Simulation summary

MnGaGe (I4/mmm) | MACE-MPA-0 (machine-learned potential) | average volume per atom 15.0 Å³ per atom
Pt<sub>5</sub>Pd<sub>2</sub>Zn (I4/mmm), Ir-on-Pt substitution (IrPt) (next to 8 Pt and 4 Zn), substitution level 1/25 | r2SCAN meta-GGA | electronic density of states near the Fermi level (within about 0.4 eV) 0.883 states/eV per atom